Calculated properties

At the r²SCAN+rVV10 level, cation-deficient wurtzite Al0.75Sc0.25N with 2.08% of cation sites vacant to compensate Zr on 6.25% of cation sites ((0001) film at 0% biaxial strain, one quasi-random Al32Sc12Zr3N48 cell, single domain) (remark: this method missed its lab check) shows a d33,f along the film normal of 12.25 pm/V.

According to RPBE ΔSCF on r²SCAN+rVV10 geometries, an O atom (bonded to N) of intact adsorbed NO on clean Ru(0001) surface (coverage 0.99 per nm²) has a BE(O 1s) relative to the Fermi edge with single-line experimental calibration of 530.28 eV.

At the transition-state theory on rev-vdW-DF2//r²SCAN+rVV10 level, tetrakis(tert-butoxo)hafnium adsorbed on clean Pt(111) surface (1.67 nm² cell) (remark: this method missed its lab check on desorption; its electronic state is in doubt) shows an Ea(molecular desorption, 250 °C) in the Arrhenius rate law of 1.97 eV, a lg(k_des/s⁻¹), molecular desorption, T = 150 °C of -1.1, a lg(k_des/s⁻¹), molecular desorption, T = 250 °C of 3.4, a lg(k_des/s⁻¹), molecular desorption, T = 350 °C of 6.4 and a lg(k_des/s⁻¹), molecular desorption, T = 450 °C of 8.5.

At the transition-state theory on ωB97M(2)//PBE0-D3(BJ) level, the gas-phase reaction AlHMe2 → AlMe + CH4 (remark: not checked against measurements) shows a log10 of the high-pressure-limit unimolecular rate constant k∞ in s⁻¹ at 200 °C of -22.2, a log10 of the high-pressure-limit unimolecular rate constant k∞ in s⁻¹ at 300 °C of -15.9 and a log10 of the high-pressure-limit unimolecular rate constant k∞ in s⁻¹ at 400 °C of -11.5.

At the r²SCAN ΔSCF level, an O atom (neighbours Ga at 1.97 Å (which has 4 O), Zn at 2.03 Å (5 O), In at 2.09 Å (5 O), In at 2.33 Å (4 O); 2.39 Å from the defect) at an O vacancy (charge 0; the missing O was bonded to 1 In, 2 Ga and 1 Zn; nearest metals In at 1.6 Å, Zn at 2.0 Å, Ga at 2.3 Å, Ga at 2.5 Å and Ga at 2.8 Å) in amorphous InGaZnO4 (remark: not checked against measurements; a learned potential made the glass) shows a XPS chemical shift ΔEb of the O 1s level relative to its mean in the defect-free film of -0.15 eV.

At the r²SCAN level, an O atom (bonded to 2 Ga; 3.18 Å from the defect) at an O vacancy holding two H (charge 0; as two H on metals; the missing O was bonded to 3 Ga; nearest metals Ga at 1.6 Å, Ga at 2.0 Å, Ga at 2.1 Å, Ga at 3.5 Å and Ga at 3.5 Å) in amorphous Ga-Zn-O with Ga:Zn = 5:1 (remark: such values missed their lab check; a learned potential made the glass; the sign means little, as η is near 1) shows a nuclear quadrupole coupling constant C_Q of ¹⁷O of -4.91 MHz and an EFG asymmetry parameter η of 0.91.

At the harmonic transition-state theory on r²SCAN+rVV10//rev-vdW-DF2 level, the elementary step acac* + O* → CH3C(O)CC(CH3)O* + OH* on the (110) surface of molybdenum (acac: acetylacetonate) (remark: the same calculation in rev-vdW-DF2 missed its lab check on barriers) shows a log10 k_fwd (s⁻¹ per site, unit coverages) at 200 °C of -2.0, a log10 k_fwd (s⁻¹ per site, unit coverages) at 300 °C of 0.7, a log10 k_fwd (s⁻¹ per site, unit coverages) at 400 °C of 2.5 and a common logarithm of the rate constant of the back reaction in s⁻¹ per site, at 300 °C and unit coverages of 5.4.

According to rev-vdW-DF2//r²SCAN+rVV10, the reaction MoCl5 → MoCl4* + Cl* at a full inhibitor layer of 1-octanethiol (bound by OctSH + OH* → C8H17S* + H2O; 4.5 per nm²) on amorphous Al2O3 with 7.2 OH per nm² (1.11 nm² cell) (remark: not checked against measurements; from a constrained structure, not a true saddle; one patch of a glass that a learned potential made; the slab has a lower form) has an ETS − E(separated reactants) of 2.46 eV, an energy barrier with respect to the adsorbed state of 2.91 eV and a ΔETS = ETS(with inhibitor) − ETS(without inhibitor), best site on each surface of 3.87 eV.

According to LAK on r²SCAN geometries, an O atom (bonded to 2 In and 2 Zn at 1.94 to 2.26 Å) (the lower in coupling of 2 such) in amorphous In-Ga-Zn oxide (In:Ga:Zn = 2:1:2) (defect-free, quenched sample 1) (remark: such values missed their lab check; a learned potential made the glass; the sign means little, as η is near 1) has a nuclear quadrupole coupling constant C_Q of ¹⁷O of -1.89 MHz.

At the r²SCAN on r²SCAN+rVV10 geometries level, a free-standing (-111) film of 5 cation layers cut from monoclinic (P21/c) Hf0.5Zr0.5O2 (Hf and Zr in alternate planes, with 6 H2O taken up on each face per 44 Å² cell) (remark: not checked against measurements) shows a ΔE vs. bulk m-phase (P21/c) and free H2O at 0 K of -247.9 meV per cation.

According to PBEsol on rescaled r²SCAN geometries, a freestanding 0.8-nm-diameter nanowire oriented along the [110] direction of PtAl (No. 198) (24 atoms per repeat, as Al12Pt12) has a Fermi-level DOS per atom of 0.476 states/(eV atom).

According to rev-vdW-DF2, 3-hexyne adsorbed on bare Cu(111) (coverage 0.67 per nm², intact) has a min. d(C–Cu), adsorbate C to surface Cu of 2.08 Å.

According to HSE06 on r²SCAN geometries, a Ga atom (bonded to 4 O at 1.81 to 1.92 Å) (the higher in coupling of 2 such) in amorphous In-Ga-Zn oxide (In:Ga:Zn = 1:3:2) (defect-free, quenched sample 5) (remark: such values missed their lab check; a learned potential made the glass) has a gallium-71 quadrupolar coupling C_Q of 20.4 MHz.

According to rev-vdW-DF2, C2H6/δ-Ni2Si(100) (Ni-terminated, axes b < a < c) (remark: this method missed its lab check on binding energies) has a harmonic Gibbs free energy of adsorption at 10 Pa and 200 °C of 0.65 eV, a harmonic Gibbs free energy of adsorption at 10 Pa and 300 °C of 0.85 eV and a harmonic Gibbs free energy of adsorption at 10 Pa and 400 °C of 1.06 eV.

At the transition-state theory on optB88-vdW//r²SCAN+rVV10 level, the reaction [C5H4N]* + Hf(NMe2)4 → NMe2* + [C5H4N]Hf(NMe2)3* (Hf(NMe2)4 = tetrakis(dimethylamido)hafnium) at a full inhibitor layer of pyridine (bound by pyridine → C5H4N* + ½ H2; 4.5 per nm²), less one molecule per cell, on clean TiN(100) (1.78 nm² cell, gas at 10 Pa) (remark: not checked against measurements; from a constrained structure, not a true saddle; its electronic state is in doubt; the final products' energy is unknown; with estimated vibrations) shows a log10 of the net turnover frequency in s⁻¹ at 150 °C, neglecting competing reactions of -37.2, a log10 of the net turnover frequency in s⁻¹ at 250 °C, neglecting competing reactions of -31.6 and a log10 of the net turnover frequency in s⁻¹ at 350 °C, neglecting competing reactions of -27.7.

According to HSE06//r²SCAN+rVV10, the reaction O(surface) + 2 HBr(g) → 2 Br(surface) + H2O(g) on rearranged, initially bare monoclinic HfO2(001) surface in which 0.9 O atoms per nm² have each been replaced by 2 Br (1.05 nm² cell) (remark: not checked against measurements) has an average ΔE of reaction over the coverage range from zero to the present coverage of -2.63 eV.

At the GGA-PBEsol level, an adsorbed platinum cluster of 5 atoms on the clean Ta-terminated θ-TaN(0001) surface (lowest form found, unreacted with the surface) (remark: the same calculation in r2SCAN+rVV10 missed its lab check; the program warned about an electronic state) shows an energy released per atom on forming the adsorbed cluster from free gas-phase atoms (positive if exothermic) of 7.72 eV.

At the ωB97M-V//ωB97X-D3(BJ) level, the gas-phase dissociation CF3C≡CH⁻ → CF2CCH⁻ + F (parent molecule: 3,3,3-trifluoropropyne) (remark: not checked against measurements; the ion is at best metastable) shows a 0 K dissociation energy of 3.66 eV.

At the HSE level, the point defect Mn_{Mo} in 2H-MoS2 (remark: this method missed its lab check on levels) shows a ZPL of the conduction-band-to-defect transition (initial charge state 0) of 0.77 eV, a dFC (electron capture, initial charge state 0) of 0.08 eV, a mean energy of the phonons coupled to electron capture by a center of charge 0 of 25 meV, a lower limit on the Huang–Rhys factor for electron capture by a center of charge 0 of 3.3, a classical energy barrier to non-radiative electron capture by the defect in charge state 0 of 1.43 eV and a PL peak position for radiative electron capture by the 0 charge state of 0.68 eV.

According to ωB97X-D3(BJ), the gas-phase oxidative addition IrCp(CO) + HI → IrHCpI(CO) has an entropy change of the reaction at 298 K and 1 bar of -161.8 J/(mol K) and a ΔZPVE from reactants to products of 14.5 kJ mol⁻¹.

According to r²SCAN+rVV10, wurtzite AlN doped with 25% Sc on the cation sites ((0001) film at +2% biaxial strain, one quasi-random Al36Sc12N48 cell) (remark: this method missed its lab check) has an optical dielectric constant normal to the c-axis of 4.83 and an out-of-plane optical dielectric constant (parallel to c) of 5.07.

At the scalar-relativistic r²SCAN level, a two-atom system of uncharged Cl and As in free space (lowest electronic state found) shows an energy difference ΔE between the second-lowest and lowest electronic configurations found at a separation of 0.3 Å of 0.45 eV, an energy difference ΔE between the second-lowest and lowest electronic configurations found at a separation of 0.35 Å of 0.44 eV, an energy difference ΔE between the second-lowest and lowest electronic configurations found at a separation of 0.4 Å of 0.03 eV, an energy difference ΔE between the second-lowest and lowest electronic configurations found at a separation of 0.45 Å of 0.55 eV, an energy difference ΔE between the second-lowest and lowest electronic configurations found at a separation of 0.5 Å of 0.65 eV and an energy difference ΔE between the second-lowest and lowest electronic configurations found at a separation of 0.6 Å of 0.74 eV.

At the r²SCAN+rVV10 level, an isolated Al atom on suspended graphene with a 555-777 reconstructed double vacancy (remark: not checked against measurements) shows a through-sheet diffusion barrier from where the atom lands of 3.98 eV.

At the HSE06-D3(BJ)//r²SCAN+rVV10 with a ωB97M-V cluster correction level, the etch step (*Si)SiHCl2 + HF(g) + H2O(g) → *SiH + H2O(g) + SiHCl2F(g) (HF breaking the last Si-Si back bond, with H2O as the proton's relay) on H-Si(111) surface with each top Si atom singly terminated (1.15 nm² cell) (remark: not checked against measurements) shows a pre-reaction coadsorption energy of the two molecules (negative values indicate binding) of -0.72 eV, an overall reaction energy (isolated reactants to isolated products) of -1.04 eV, a ΔE_rxn from isolated reactants to adsorbed products (before desorption) of -1.56 eV and an energy change on desorption of both gaseous product molecules of 0.53 eV.